Computed values

Crystal  Space group  System  Functional  Electron work function [eV]
monoclinic CuMg3Sr  P2_1/m, no. 11  (001) facet, 13.7 Å thick film  HSE06  3.63